First-principles data

* YHfPt4Ge2 (P-6m2): GGA-PBEsol density of states within about 0.2 eV of the Fermi level 0.192 states/eV per atom, shear modulus (Hill average) 67.43 GPa, Young's modulus (Hill average) 179.0 GPa, elastic constant C11 276.1 GPa, elastic constant C12 167.8 GPa, elastic constant C13 101.1 GPa
* ZrAuGe2 (P4/nmm), same cell size and shape as ZrCuGe2: BLYP density of states within about 0.2 eV of the Fermi level 0.429 states/eV per atom
* Nb2Ta4Mo3 (P-3m1): GGA-PBEsol density of states within about 0.2 eV of the Fermi level 0.872 states/eV per atom
* Mg2La3In (Cmmm): optB88-vdW density of states within about 0.2 eV of the Fermi level 1.062 states/eV per atom